First-principles data

crystal	space group	case	method	result	measured
PbRuO3	I4/mcm	-	PBEsol	cell volume per atom 12.1 Å³ per atom	-
ZnCdSi2O6	Cm	-0.75% biaxial strain in the (010) plane	PBE+D3	conduction-band effective mass 0.31 m_0	-
NbVW2Ge4Si4	Pmmm	+6.75% shear strain between [010] and [100]	PET-OMat-S (machine-learned potential)	strain energy 15.06 meV/atom; shear stress τ 5.006 GPa	-
HfZrVN3	Imm2	-	MACE-MPA-0 (machine-learned potential)	heat of formation -1.36 eV/atom	-
Bh CoPt	P-6m2	-	LAK	net magnetic moment μ 1.20 Bohr magnetons per atom	CoPt (CuAu type, P4/mmm): saturation moment per atom = 1 μB (0 K, ordered state)
WFe	Cmmm	-1% uniaxial strain along [001]	PBEsol	maximum distance from Fe to its first-shell neighbors 3.147 angstrom; average strain perpendicular to the loading direction 0.278 %	-
ReMoN2O2	Pc	P = 2 GPa	r2SCAN	density of states within about 0.4 eV of the Fermi energy 0.297 states/eV per atom	-
In5Ga3Se8	P3m1	-	rev-vdW-DF2	cell volume per atom 27.9 Å³ per atom	-